Computed values

Mo3Si [Pm-3n], randomly placed Si vacancies, 12.0 per 100 lattice sites, or 48% of the Si sites, atoms at rest, averaged over directions; LDA + Kubo-Greenwood on PBEsol geometries (remark: not checked against measurements); residual resistivity 85.9 μΩ cm; residual resistivity per defect concentration 7.2 μΩ cm per % of sites
cubic ZrN [Fm3̄m], randomly distributed substitutional O on N sites, 5.8 defects per 100 lattice sites, i.e. 12% of the N sublattice, static lattice, directionally averaged; LDA + Kubo-Greenwood on PBEsol geometries (remark: not checked against measurements); residual resistivity 12.6 μΩ cm; residual resistivity per defect concentration 2.2 μΩ cm per % of sites
tetragonal CuAl₂ [I4/mcm], randomly distributed N interstitials, N_defects/N_sites = 2.9/100, static ions, directional average; PBEsol + Kubo-Greenwood (remark: not checked against measurements); residual resistivity 26.3 μΩ cm; residual resistivity per defect concentration 9.2 μΩ cm per % of sites
amorphous Ru65Al35, melt-quenched, atoms at rest; LDA + Kubo-Greenwood on PBEsol geometries (remark: the same calculation in r2SCAN missed its lab check on glasses; a learned potential made the glass); residual resistivity 149 μΩ cm
WC [P-6m2], randomly placed B atoms on C sites, 2.9 per 100 lattice sites, or 6% of the C sites, atoms at rest, averaged over directions; LDA + Kubo-Greenwood on PBEsol geometries (remark: not checked against measurements; over 15% unsure, as the sampled cells differ; the extrapolation to zero broadening is over 20% unsure); residual resistivity 9.8 μΩ cm; residual resistivity per defect concentration 3.3 μΩ cm per % of sites
Al [Fm-3m], randomly placed interstitial H atoms, 2.9 per 100 lattice sites, atoms at rest, averaged over directions; LDA + Kubo-Greenwood on PBEsol geometries (remark: not checked against measurements); residual resistivity 2.2 μΩ cm; residual resistivity per defect concentration 0.76 μΩ cm per % of sites
trigonal Ta₂N [P3̄m1], randomly distributed substitutional Cl on N sites, 3.0 defects per 100 lattice sites, i.e. 9% of the N sublattice, static lattice, directionally averaged; LDA + Kubo-Greenwood on PBEsol geometries (remark: not checked against measurements; many defects may have changed form on relaxing); residual resistivity 57.0 μΩ cm; residual resistivity per defect concentration 19 μΩ cm per % of sites
hexagonal TaSi₂ [P6₂22], randomly distributed substitutional Ta on Si sites, 12.2 defects per 100 lattice sites, i.e. 18% of the Si sublattice, static lattice, directionally averaged; PBEsol + Kubo-Greenwood (remark: not checked against measurements); residual resistivity 195 μΩ cm; residual resistivity per defect concentration 16 μΩ cm per % of sites